First-principles data

crystal & space group & functional & remark & formation energy referenced to the P213 phases of CoSi and CoAl [meV/atom] \\
\hline
AlCo$_{2}$Si & P2$_{1}$ & N12 & doubtful: it includes the strain energy of another functional's geometry & -37.90 \\